Calculated properties

Q: What does HSE06 give for the neutral point defect V$_{\mathrm{Ge}}$ in Ba$_{2}$SnGe (barium tin germanide) (#11) (32-atom cell, chemical potentials of the pure elements) (remark: doubtful: it includes the strain energy of another functional's geometry)?
A: The formation enthalpy is 1.6 eV.

Q: What does LDA give for the point defect Cd$_{\mathrm{Y}}$ (site 2 of 2) in YSi$_{3}$ (yttrium silicide) (#139) (substitution level 1/8) (remark: doubtful)?
A: The density of states N(E) averaged over approximately E$_{F}$ ± 0.4 eV is 0.379 states/eV per atom.

Q: What does r2SCAN give for the point defect Te$_{\mathrm{Bi}}$ in a sheet of AlBiSe (aluminum bismuth selenide) (substitution level 1/12)?
A: The work function Φ is 3.5 eV.

Task: estimate the r2SCAN result for a neutral Ni vacancy (site 4 of 4) in RhNi4CuAl6 (Amm2) (24-atom cell).
Answer: average outward breathing displacement of the defect's nearest neighbours -0.042 Å and greatest distance moved by any host atom 0.046 Å

Task: estimate the r2SCAN+SOC result for a (010)-oriented surface of Cu$_{2}$GeTe$_{3}$ (copper germanium telluride) (#44) (18.8 Å thin film) (remark: doubtful: it includes the strain energy of another functional's geometry).
Answer: surface energy γ 0.3 J/m2

Task: estimate the r2SCAN+D3(BJ) result for a two-dimensional (2D) nanosheet of ZrSnS$_{2}$Se$_{2}$ (#12) (number of layers: 3).
Answer: cleavage energy 0.3 J/m2

Q: What does r2SCAN give for a (010)-oriented surface of KNa$_{2}$P (potassium sodium phosphide) (#59) (16.0 Å thin film)?
A: The VBM depth below vacuum is 2.6 eV.

Q: What does r2SCAN give for a (10$\bar{1}$0)-oriented surface of Hf$_{2}$ZnC (hafnium zinc carbide) (#194) (8.4 Å thin film)?
A: The work function Φ is 3.8 eV.

Task: estimate the r2SCAN result for a (101)-oriented surface of InSb (indium monoantimonide) (#136) (12.0 Å thin film).
Answer: VBM depth below vacuum 4.9 eV
When InSb (F-43m) is measured, the ionisation energy is 4.8 eV (sum of gap and electron affinity).

Q: What does PBEsol give for a thin (11$\bar{2}$0)-oriented layer of Ba$_{4}$CaTe$_{5}$ (barium calcium telluride) (approx. thickness: 10 Å, orientation: {110} (parent cubic basis), substitution: Pb for outermost Ba)?
A: The nearest-neighbor distance averaged over all atoms is 3.078 Å, the vertical height h between the lowest and highest atoms is 7.347 Å and the minimum distance d$_{min}$ from a substitution site to any atom in the rest of the slab is 2.988 Å.

Task: estimate the PBEsol result for a (110)-oriented surface of CoCr$_{2}$Se$_{4}$ (cobalt chromium selenide) (#12) (10.2 Å thin film) (remark: doubtful).
Answer: calculated band gap 0.0 eV

Task: estimate the rVV10 result for a neutral Se-on-Hf antisite in HfPtSe2Te2 (P-3m1) (24-atom cell) (remark: doubtful).
Answer: density of states N(E) averaged over approximately E$_{F}$ ± 0.4 eV 0.264 states/eV per atom

Task: estimate the r2SCAN+rVV10 result for zinc-blende SnC (F-43m) (remark: doubtful: it includes the strain energy of another functional's geometry).
Answer: ΔH$_{mix}$ from the Fd$\bar{3}$m end members Sn and C 679.8 meV/atom

Task: estimate the r2SCAN result for a (100)-oriented surface of Zr$_{3}$Ta$_{2}$C$_{5}$ (zirconium tantalum carbide) (#12) (9.3 Å thin film).
Answer: calculated band gap 0.0 eV

Task: estimate the PBEsol result for intermetallic Zr$_{4}$CoAg (101) (#124) (6.2 Å thin film).
Answer: surface energy γ 1.8 J/m2

Task: estimate the r2SCAN+D3(BJ)-ATM result for the point defect Te$_{\mathrm{P}}$ (next to 4 Al) in In$_{2}$Al$_{5}$P$_{3}$As$_{4}$ (#160) (substitution level 1/9).
Answer: energy of substitution 1.6 eV

Q: What does HSE06+D3 give for a sheet of ZrPtSSe3 (Pm) (3 layers)?
A: The nearest-neighbor distance averaged over all atoms is 2.486 Å, the vertical height h between the lowest and highest atoms is 15.41 Å and the avg. interlayer spacing is 6.090 Å.

Task: estimate the HSE06 result for the (101) surface of CaPd2Au4 (I4/mmm) (4.2 Å film) (remark: doubtful).
Answer: work function Φ 5.0 eV

Q: What does HSE06 give for Zr$_{2}$W$_{2}$C$_{3}$ (zirconium tungsten carbide) (#166)?
A: The calculated band gap is 0.0 eV.

Q: What does PBEsol give for a (010)-oriented surface of SrCuBiSe$_{3}$ (strontium copper bismuth selenide) (#11) (4.1 Å thin film)?
A: The VBM depth below vacuum is 4.6 eV.

Task: estimate the N12 result for a (010)-oriented surface of BaCu$_{2}$P$_{4}$ (barium copper phosphide) (#70) (12.6 Å thin film).
Answer: density of states N(E) averaged over approximately E$_{F}$ ± 0.2 eV 0.126 states/eV per atom

Task: estimate the r2SCAN result for a neutral Ga interstitial in In7GaAs7Sb (Cm) (32-atom cell).
Answer: calculated E$_{LUMO}$ − E$_{HOMO}$ 0.000 eV

Q: What does HSE06 give for Sr$_{6}$Te$_{5}$Se (#12)?
A: The E$_{f}$ is -2.0 eV atom⁻¹.

Task: estimate the LDA result for a two-dimensional (2D) nanosheet of Mo$_{2}$S$_{2}$SeTe (#6) (number of layers: 2) (remark: doubtful).
Answer: VBM depth below vacuum 4.8 eV